Computed values

[DFT-PBEsol] B2 CuZn, magnesium-on-zinc substitution, site fraction 1/16: DOS near E_F (about ±0.4 eV) = 0.256 states/eV per atom
[PET-OMat-S (machine-learned potential)] tetragonal copper indium telluride [I-42d, no. 122], (110) surface plane, film thickness 6.6 Å: specific surface energy = 0.27 J m-2
[LAK] wurtzite aluminum antimonide, (11-20) surface plane, film thickness 4.4 Å: electron affinity = 3.65 eV [observed: AlSb (zincblende, F-43m): electron affinity = 3.65 eV]
[DFT-r2SCAN] rock-salt lead telluride, (110) surface plane, film thickness 18.6 Å: valence band maximum below the vacuum level = 4.97 eV [observed: PbTe (Fm-3m): ionisation energy = 5 eV (photoemission threshold)]
[HSE06@PBE] monoclinic Ge1 O4 Si1 [C2, no. 5], (001) surface plane, film thickness 19.0 Å: calculated direct gap E_g,dir = 5.070 eV
[DFT-PBE] hexagonal Al2 Cu1 N4 Si1 [P-6m2, no. 187], (11-20) surface plane, film thickness 6.3 Å (remark: doubtful: it includes the strain energy of another functional's geometry): specific surface energy = 1.53 J m-2
[DFT (LDA)] β-tungsten diphosphide, (010) surface plane, film thickness 5.6 Å (remark: doubtful: it includes the strain energy of another functional's geometry): specific surface energy = 1.77 J m-2
[DFT-PBE] tetragonal Cd2 Mg1 Te4 Zn1 [I-4, no. 82], neutral magnesium vacancy, 32-atom supercell: average outward movement of the atoms coordinating the defect site = -0.190 Å, largest atomic shift in the host crystal = 0.190 Å